Calculated properties

Compound & Symmetry & System & Method & Result \\
\hline
scandium monophosphide & No. 194 & - & r2SCAN & C33 240.6 GPa; C44 76.88 GPa; ν_H 0.222; polycrystalline longitudinal elastic wave velocity v_l 7.727 km s⁻¹; polycrystalline shear wave velocity 4.620 km s⁻¹; Θ_D (elastic) 565.7 K \\
Ag6 In1 Sb1 & No. 139 & - & HSE06 & C33 99.62 GPa; C44 33.40 GPa; ν_H 0.386; polycrystalline longitudinal elastic wave velocity v_l 3.260 km s⁻¹; polycrystalline shear wave velocity 1.406 km s⁻¹; Θ_D (elastic) 175.5 K \\
ScRuIn5 & P4/mmm & - & PBEsol & C33 122.0 GPa; C44 42.11 GPa; ν_H 0.309; polycrystalline longitudinal elastic wave velocity v_l 4.096 km s⁻¹; polycrystalline shear wave velocity 2.154 km s⁻¹; Θ_D (elastic) 258.4 K \\
Cr8 Pt1 & No. 139 & cell parameters taken from V8Pt & PBEsol & C33 267.3 GPa; C44 45.14 GPa; ν_H 0.332; polycrystalline longitudinal elastic wave velocity v_l 5.187 km s⁻¹; polycrystalline shear wave velocity 2.600 km s⁻¹; Θ_D (elastic) 368.2 K \\
In1 N1 Sc1 Ti2 & No. 123 & - & r2SCAN & C33 227.6 GPa; C44 80.04 GPa; ν_H 0.314; polycrystalline longitudinal elastic wave velocity v_l 6.268 km s⁻¹; polycrystalline shear wave velocity 3.263 km s⁻¹; Θ_D (elastic) 434.5 K \\
As1 Hf1 Sc1 & No. 129 & cell parameters taken from ScHfSb & PBEsol & C33 119.4 GPa; C44 42.48 GPa; ν_H 0.224; polycrystalline longitudinal elastic wave velocity v_l 3.838 km s⁻¹; polycrystalline shear wave velocity 2.289 km s⁻¹; Θ_D (elastic) 268.6 K \\
hafnium germanate & No. 119 & cell parameters taken from TiGeO4 & r2SCAN & C33 334.7 GPa; C44 9.96 GPa; ν_H 0.436 \\
Al1 Au2 Ga1 O4 & No. 166 & cell parameters taken from Ag2AlGaO4 & r2SCAN & C33 489.7 GPa; C44 31.04 GPa; ν_H 0.339; polycrystalline longitudinal elastic wave velocity v_l 5.329 km s⁻¹; polycrystalline shear wave velocity 2.631 km s⁻¹; Θ_D (elastic) 389.7 K \\
WF4 & I4/mmm & - & rVV10 & C33 53.19 GPa; C44 19.45 GPa; ν_H 0.234 \\
ScAsTe & P4/nmm & - & r2SCAN & C33 78.09 GPa; C44 32.61 GPa; ν_H 0.268; polycrystalline longitudinal elastic wave velocity v_l 4.466 km s⁻¹; polycrystalline shear wave velocity 2.513 km s⁻¹; Θ_D (elastic) 295.5 K \\
Cl5 Cs2 In1 & No. 123 & - & PBEsol & C33 48.28 GPa; C44 4.82 GPa; ν_H 0.274; polycrystalline longitudinal elastic wave velocity v_l 2.470 km s⁻¹; polycrystalline shear wave velocity 1.377 km s⁻¹; Θ_D (elastic) 139.9 K \\
Ag3 Li1 Sc4 & No. 123 & - & r2SCAN & C33 84.44 GPa; C44 39.69 GPa; ν_H 0.301; polycrystalline longitudinal elastic wave velocity v_l 4.503 km s⁻¹; polycrystalline shear wave velocity 2.403 km s⁻¹; Θ_D (elastic) 293.6 K \\
Ti2MnRh2AuGa2 & P-4m2 & - & r2SCAN & C33 227.2 GPa; C44 102.0 GPa; ν_H 0.350; polycrystalline longitudinal elastic wave velocity v_l 5.291 km s⁻¹; polycrystalline shear wave velocity 2.540 km s⁻¹; Θ_D (elastic) 351.3 K \\
Cu1 La3 S7 Sn1 & No. 173 & - & HSE06 & C33 61.79 GPa; C44 33.39 GPa; ν_H 0.290; polycrystalline longitudinal elastic wave velocity v_l 4.431 km s⁻¹; polycrystalline shear wave velocity 2.411 km s⁻¹; Θ_D (elastic) 279.8 K \\
Ba2SrI6 & P-62m & - & HSE06 & C33 31.29 GPa; C44 13.28 GPa; ν_H 0.322; polycrystalline longitudinal elastic wave velocity v_l 2.692 km s⁻¹; polycrystalline shear wave velocity 1.380 km s⁻¹; Θ_D (elastic) 133.7 K \\
Ga4 Sc1 V2 & No. 139 & - & PBEsol & C33 250.5 GPa; C44 88.60 GPa; ν_H 0.226; polycrystalline longitudinal elastic wave velocity v_l 6.118 km s⁻¹; polycrystalline shear wave velocity 3.640 km s⁻¹; Θ_D (elastic) 486.1 K \\